Simulation summary

## NbRhCo4 [F-43m, No. 216]
r2SCAN+rVV10 results
formation energy: -0.17 eV per atom

## Sc6O [P-31m, No. 162], at a pressure of 2 GPa
HSE06 hybrid DFT results
volume: 20.6 Å³ per atom

## NiB [Cmcm, No. 63], [100], [010] shear strain component = +2.25%
HSE06 hybrid DFT results
remark: without LO-TO splitting
highest zone-center phonon frequency: 797 cm⁻¹

## Au2SiS3 [Cc]
HSE06 hybrid DFT results
remark: without LO-TO splitting
highest zone-center phonon frequency: 592 cm⁻¹

## YAl3Hf2N4 [Cm, No. 8]
HSE06+D3(BJ) results
volume: 12.4 Å³ per atom

## Zr2TaNb5S12 [P1, No. 1]
DFT (PBEsol) results
remark: doubtful: the gap is so narrow that the bands may be inverted
mean electron effective mass: 0.43 electron masses

## Cu2Ga [P-3m1, No. 164]
HSE06 hybrid DFT results
density of states within about 0.2 eV of the Fermi level: 0.176 states/eV per atom

## Cs2LaAgBr6 [Fm-3m, No. 225]
MACE-MPA-0 (machine-learned potential) results
formation energy: -1.78 eV per atom

## InGaAlAs3 [P3m1, No. 156], -1.5% strain applied along the [0001] axis
PBEsol on HSE06 bands + spin-orbit coupling results
electron mobility at 300 K (mean over directions): 4426 cm²/(V s)
electron mobility at 300 K (along the stress): 3293 cm²/(V s)
electron mobility at 300 K (across the stress, on average): 4992 cm²/(V s)
hole mobility at 300 K (mean over directions): 293.8 cm²/(V s)
hole mobility at 300 K (along the stress): 102.1 cm²/(V s)
hole mobility at 300 K (across the stress, on average): 389.6 cm²/(V s)

## Fe7Al2 [P-3m1, No. 164]
r2SCAN meta-GGA results
remark: without LO-TO splitting
highest zone-center phonon frequency: 354 cm⁻¹

## Ag2InBS4 [I-4, No. 82]
PBEsol+D3 results
theoretical band gap: 0.90 eV

## AgAu2PSe4 [I222, No. 23], at a pressure of 1.5 GPa
evGW0@r2SCAN results
theoretical smallest direct gap: 1.790 eV

## AlB2PAs2 [Imm2], +3.6% uniaxial strain along [010], other dimensions held
HSEsol results
theoretical smallest direct gap: 1.760 eV

## TiIrAl2 [Cmmm, No. 65]
PET-OMat-S (machine-learned potential) results
highest zone-centre vibration of the computed cell: 354.1 cm⁻¹

## SrPtGe2Si [I4mm, No. 107]
r2SCAN+rVV10 results
formation energy: -0.68 eV per atom

## Sc5Ir [C2/m, No. 12]
DFT (PBEsol) results
volume: 21.3 Å³ per atom

## AgHg2GaO4 [I-42m]
PBEsol+U results
theoretical band gap: 0.00 eV

## Y2AgSi [Fm-3m]
DFT (PBEsol) results
volume: 21.8 Å³ per atom

## Fr2Rb3KH6 [Cm]
DFT (PBEsol) results
shear modulus (Hill average): 8.61 GPa
Young's modulus (Hill average): 20.73 GPa
highest zone-centre vibration of the computed cell: 729.7 cm⁻¹
energy of mixing from FrK2H3 and FrRb2H3 in the P-3m1 structure: 1.451 meV/atom
Poisson's ratio (Hill average): 0.204
longitudinal speed of sound in a polycrystal: 2.472 km/s

## InGa3As3P [Pm, No. 6]
PET-OMat-S (machine-learned potential) results
formation energy: -0.31 eV per atom

## Y2Ir2In [Immm, No. 71], ε_biax = +3% in the (100) plane, all other strains zero
r2SCAN meta-GGA results
mean distance to the nearest neighbour: 2.816 Å
shortest distance from Ir to its first shell of neighbours: 2.562 Å
longest distance from Ir to its first shell of neighbours: 3.508 Å

## ZrTiAgIn [P4mm, No. 99], in the unit cell of ZrTiCuIn
DFT (PBEsol) results
remark: doubtful
mean Fermi velocity: 3.259 10⁵ m/s

## CaZnCu [P4/nmm, No. 129]
r2SCAN meta-GGA results
density: 4.595 g/cm³
mean distance to the nearest neighbour: 2.708 Å
lattice constant a: 4.201 Å
lattice constant c: 6.922 Å
mean distance from the Zn site to its 8 nearest neighbours: 2.737 Å

## Au3Ag2Sn [R32, No. 155]
HSE06 hybrid DFT results
theoretical band gap: 0.00 eV

## Sr2AuAs [Fm-3m, No. 225]
DFT (PBEsol) results
volume: 26.6 Å³ per atom

## CdMgPt2Al [I-4m2, No. 119]
r2SCAN meta-GGA results
theoretical band gap: 0.00 eV

## BaSrCa2O2Te2 [P3m1, No. 156]
r2SCAN+D4 results
lowest optical phonon at the zone centre (negative if imaginary): 47.82 cm⁻¹
mean electronic relative permittivity: 4.287
long-wavelength refractive index (mean over directions): 2.070
birefringence (extraordinary less ordinary index): -0.025

## VMo [Imma, No. 74]
MACE-MPA-0 (machine-learned potential) results
remark: without LO-TO splitting
highest zone-center phonon frequency: 278 cm⁻¹

## 3R-WS2 [R3m, No. 160], +2.4% strain applied along the [1-100] axis
r2SCAN+D3(BJ) results
energy relative to the unstrained cell: 7.314 meV/atom
uniaxial stress, positive in tension: 5.423 GPa

## CaWO4 [I4_1/a, No. 88], [110], [001] shear strain component = +3.38%
DFT (PBEsol) results
lowest optical phonon at the zone centre (negative if imaginary): 75.58 cm⁻¹

## SnGeBi2Se5 [R3m]
optB86b-vdW results
formation energy: -0.36 eV per atom

## Ag2PtF6 [R-3, No. 148]
HSE06 hybrid DFT results
remark: doubtful: it relaxed to a cell whose proportions differ from the given one's by over 8%
formation energy: -1.38 eV per atom